Computed values

reaction Ru(C6H6)(chd)* → Ru(chd)* + C6H6* on Ru(0001) precovered with 1.3 chd per nm², 1.59 nm² cell, chd: 1,3-cyclohexadiene
functional: harmonic transition-state theory on optB88-vdW//rev-vdW-DF2
remark: the same calculation in rev-vdW-DF2 missed its lab check on clean surfaces' barriers; the search may have missed a lower arrangement of the layer; the path may rise further; only an estimate, as no saddle converged; may be too fast, as any rise to the separated fragments isn't counted
log₁₀ of the forward rate constant k_f (s⁻¹) at 200 °C: 3.2
log₁₀ of the forward rate constant k_f (s⁻¹) at 300 °C: 4.9
log₁₀ of the forward rate constant k_f (s⁻¹) at 400 °C: 6.0

surface reaction CH₃CH(CH₃)OH_ads → CH₃CH(CH₂)OH_ads + H_ads on single-crystal Mo(110)
functional: harmonic transition-state theory on RPBE//rev-vdW-DF2
log₁₀ of the forward rate constant k_f (s⁻¹) at 200 °C: 3.6
log₁₀ of the forward rate constant k_f (s⁻¹) at 300 °C: 5.1
log₁₀ of the forward rate constant k_f (s⁻¹) at 400 °C: 6.2
log₁₀(k_−1/s⁻¹), reverse step, per site with θ = 1 for each reacting adsorbate, T = 300 °C: 3.6
log10 of the probability of reaction per surface impingement from the gas at 300 °C: -11.0